When a Ga atom (bonded to 5 O; 3.67 Å from the defect) at an O vacancy holding one H (charge -1; as H on metal; the missing O was bonded to 3 In and 1 Zn; nearest metals In at 2.1 Å, Zn at 2.3 Å, In at 2.5 Å, In at 2.8 Å and Ga at 3.0 Å) in InGaZnO4 in the amorphous state is calculated with r²SCAN (remark: such values missed their lab check; a learned potential made the glass; it may ionize in a larger cell; metals trap two of the electrons, and in HSE06 such forms are almost never as stable as charge +1; includes a lasting rearrangement of the glass), the quadrupole coupling C_Q of ⁷¹Ga is -24.4 MHz and the field-gradient asymmetry η is 0.69.